At the DFT-r2SCAN level, the (001) surface of BaLa₂S₂F₄ (#139) shows a surface energy of 0.5 J m⁻².

At the DFT-r2SCAN level, the (001) surface of Ba₂LaAs₂Cl (#59) shows an ionisation energy of 1.9 eV.

According to a thermal average over PBEsol's bands (fitted to HSE06's), TlYS₂ (#166) (carriers: holes) has a hole transport effective mass m*σ from HSE06 bands of 0.355 mₑ.

At the r²SCAN+rVV10 level, SbNOF₈ (#1) (non-spin-polarized) shows an E_f of -1.6 eV/atom.

According to DFT-r2SCAN, MgHf(BO₃)₂ (#148) has an average volume per atom of 10 Å^3/atom.

According to r²SCAN, from the Fermi surface, CsCl-type ZrCu has an average plasma frequency of 4.60 eV.

According to r²SCAN+rVV10, MgVS₂ (#166) (temperature: 300) has a Γ_4ph/Γ_total of heat-carrying phonons at 300 K (r2SCAN, BTE) of 16.9 % and a phonon mean free path at 50% cumulative lattice thermal conductivity at 300 K (BTE, r2SCAN) of 20.4 nm.

According to strained cells' levels (r²SCAN, without spin-orbit coupling), ordered Cd₀.₅Zn₀.₅O (#156) has a deformation potential constant for holes of 1.7 eV.

At the r²SCAN+U level, Ta₂V₄O₉ (#167) shows a total magnetic moment per atom of 0.0 Bohr magnetons per atom.

According to r²SCAN, with independent particles, Co4Mn19S14 (P-4m2) (gap: HSE06) has a layer thickness d (OD = 3, λ = 193 nm) of 87 nm, an index of refraction of the film at 193 nm of 1.96 and a k (film, λ = 193 nm) of 1.22.

According to DFT-PBEsol, the (001) surface of HfTi5GaBiH2 (P4/mmm) has a surface energy of 1.4 J m⁻².

According to DFT-r2SCAN, ScTa₂N₃ (#194) has a total magnetic moment per atom of 0.0 Bohr magnetons per atom.

According to Eliashberg theory (on r²SCAN's linear response, with PBEsol's spin-orbit correction), HfTe (#129) (spin-orbit: if heavy) has a coherence length ξ of the defect-free superconductor from r2SCAN, with any correction for spin-orbit interaction of 581 nm and a λ × mean-squared phonon energy from r2SCAN (SOC correction included, if any) of 70 meV².

According to r²SCANh, orthorhombic MgSiN₂ (#33) has an E_f of -1.4 eV/atom.

At the r²SCANh level, LiAlAs₂ (#29) shows a total magnetic moment per atom of 0.0 Bohr magnetons per atom.

According to DFT-r2SCAN, the (10-1) surface of ordered K₀.₈₇₅Na₀.₁₂₅NbO₂F₂ (#6) has a surface energy of 0.4 J m⁻².

According to DFT-r2SCAN, LaMg₂N₂ (#164) has an E_f of -0.9 eV/atom.

At the r²SCAN+rVV10 level, HgTe₆ (#5) shows a r2SCAN phonon thermal conductivity in the a direction at 300 K from Boltzmann transport theory of 0.55 W/(m·K), a lattice thermal conductivity along the b axis at 300 K (BTE, r2SCAN) of 0.57 W/(m·K), a lattice thermal conductivity along [001] at 300 K obtained by solving the BTE with r2SCAN force constants of 0.69 W/(m·K), a phonon mean free path at 50% cumulative lattice thermal conductivity at 300 K (BTE, r2SCAN) of 23.0 nm, an isotopically pure average lattice thermal conductivity at 300 K (r2SCAN, BTE) of 0.60 W/(m·K) and a Γ_4ph/Γ_total of heat-carrying phonons at 300 K (r2SCAN, BTE) of 18.8 %.

According to DFT-r2SCAN, the (100) surface of BaIrSi₃ (#107) has a surface energy of 0.9 J m⁻².

According to DFT-r2SCAN, Pm₃Pd₂₀P₆ (#225) has a logarithmic average phonon frequency ω_log in r2SCAN of 11.2 meV, a defect-free London length λL with the r2SCAN functional of 82 nm, a r2SCAN superconducting coherence length in the clean limit of 237 nm, a relative spread of the superconducting gap Δk across the Fermi surface in r2SCAN of 18 % and a r2SCAN-calculated λ × mean-squared phonon energy of 171 meV².

According to DFT-HSE06, rock-salt GeTe has a calculated min. direct gap of 0.42 eV.

At the r²SCAN+U level, K₂NiF₅ (#62) shows an average volume per atom of 14 Å^3/atom.

According to DFT-r2SCAN, Co₃Ti₁₅N₁₁ (#123) has a bulk modulus of 241 GPa.

According to r²SCAN+rVV10, Ta₂W₃Ge₂Si₈ (#139) has a bulk modulus of 212 GPa.